DFT results

Compound & Symmetry & System & Functional & Remark & Ballistic conductance per unit area along [1$\bar{1}$0] at 300 K [×10¹⁵ S/m²] & Ballistic conductance per unit area along [001] at 300 K [×10¹⁵ S/m²] \\
\hline
HfN & Fm-3m & free-standing 0.64 nm thick (110) film, 4 atomic layers, in a competing nonmagnetic state & RPBE on rescaled r²SCAN geometries & not checked against measurements; functionals differ widely on its moments; another spin state competes & 0.727 & 0.504 \\